Computed values

compound; system; functional; remark; reactive adsorption energy from the gas (negative if exothermic) [eV]
RuO4 adsorbed on H-terminated 4H-SiC(0001), with one H on each top Si atom; coverage 1.02 per nm², reacted: split into RuO (on C and Si) and 3 × OH (with H from the surface, on Si), 3 Ru-O bonds opened; ωB97M-V//r²SCAN+rVV10; "not checked against measurements; other products may be lower"; -7.09
AlEt3 adsorbed on bare Si0.5Ge0.5(100), with buckled dimers (p(2×2)); coverage 0.82 per nm², reacted: split into AlC4H10 (on Ge) and C2H5 (on Si), 1 Al-C bond opened; r²SCAN+rVV10; "this method missed its lab check; one random arrangement of the alloy; counts from the monomer, though the vapour can be largely dimers; other products may be lower"; -2.76
ZrCp(NMe2)3 adsorbed on bare α-Al2O3(0001); coverage 0.73 per nm², reacted: split into ZrC6H18N3 (on Al and O) and C5H5 (on Al), 5 Zr-C bonds opened; HSE06-D3//r²SCAN+rVV10; "not checked against measurements; other products may be lower"; -6.09
Sn(NMe2)4 adsorbed on amorphous SiO2 with 4.1 OH per nm²; coverage 0.69 per nm², reacted: SnC8H25N4 (with H from the surface, on O); r²SCAN+rVV10; "this method missed its lab check; one small patch, and a learned potential made the glass; the surface is metastable, as it has a lower form; other products may be lower"; -2.17
AlMe2(OiPr) adsorbed on Si(100)-(2×1), with one F on each dimer atom; coverage 0.85 per nm², reacted: AlC5H13OF (with F from the surface, on Si); ωB97M-V//r²SCAN+rVV10; "not checked against measurements; counts from the monomer, though the vapour can be largely dimers; other products may be lower"; -2.16
Si2H6 adsorbed on the clean NiSi(010) surface, indexed in the Pnma setting with b shortest; coverage 0.89 per nm², reacted: split into Si2H4 (on Ni) and 2 × H (on Si), 2 Si-H bonds opened; r²SCAN+rVV10; "not checked against measurements; the thin slab distorts; the surface is metastable, as it has a lower form; other products may be lower"; -2.77
adsorbed H2S on bare Ti(0001); coverage 0.84 per nm², reacted: split into S (on Ti) and 2 × H (on Ti), 2 S-H bonds opened; vdW-DF2; "the same calculation in r2SCAN+rVV10 missed its lab check; other products may be lower"; -5.34
SiH3(NiPr2) on an initially clean (111) surface of CoSi2, topmost layers Si-Co-Si; coverage 0.91 per nm², reacted: split into SiC6H16N (on Co and Si) and H (on Co and Si), 1 Si-H bond opened; rev-vdW-DF2; "not checked against measurements; other products may be lower"; -1.79
bare m-ZrO2(-111) with adsorbed H2O2; coverage 0.75 per nm², reacted: split into O2H (on Zr) and H (on O), 1 O-H bond opened; HSE06-D3//r²SCAN+rVV10; other products may be lower; -1.97
XeF2 on a Ge(100)-(2×1) slab whose dimer atoms each carry one H; coverage 0.78 per nm², reacted: split into Xe (unbound) and 2 × F (on Ge), 2 Xe-F bonds opened; ωB97M-V//r²SCAN+rVV10; "not checked against measurements; other products may be lower"; -5.71
otherwise bare InP(110) slab with adsorbed InMe3; coverage 0.68 per nm², reacted: split into InC2H6 (on In and P) and CH3 (on P), 1 In-C bond opened; rev-vdW-DF2//r²SCAN+rVV10; "the same calculation in r2SCAN+rVV10 missed its lab check; other products may be lower"; -1.74
dicobalt hexacarbonyl tert-butylacetylene adsorbed on Mo(110), with half a layer of O in threefold hollows (2×1); coverage 0.55 per nm², reacted: 1 of its O on 2 Mo, 1 of its Co on 2 Mo, rearranged, and in the adsorbate 1 Co-C bond opened and 1 C-C and 1 Co-C bonds formed; rev-vdW-DF2; "not checked against measurements; other products may be lower"; -1.45